[r²SCAN+rVV10//rev-vdW-DF2] the reaction CH2CH* → CH2* + CH* on Al-terminated Al3Ti(110) (remark: the same calculation in rev-vdW-DF2 missed its lab check): activation barrier from the adsorbed reactant = 0.92 eV
[optB88-vdW//rev-vdW-DF2] the reaction Al(CH3)Cl2* → AlCl2* + CH3* on Rh(111) (remark: the same calculation in rev-vdW-DF2 missed its lab check): activation barrier from the adsorbed reactant = 0.11 eV, energy of the transition state relative to the gas-phase reactant = -1.95 eV
[r²SCAN+rVV10//rev-vdW-DF2] reaction Mo(CH2CHCH2)(Cp)* → Mo(Cp)* + CH2CHCH2* on Mo(321) (remark: the same calculation in rev-vdW-DF2 missed its lab check): activation barrier from the adsorbed reactant = 1.22 eV
[optB88-vdW//rev-vdW-DF2] reaction Ti(CH3CH(CH3)O)3(NH)* → Ti(CH3CH(CH3)O)3N* + H* on N/Ti-terminated TiN(100) (remark: the same calculation in rev-vdW-DF2 missed its lab check): activation barrier from the adsorbed reactant = 1.55 eV